First-principles data

[GGA-PBEsol] HgZn5S5Se [P3m1]: formation energy = -0.68 eV per atom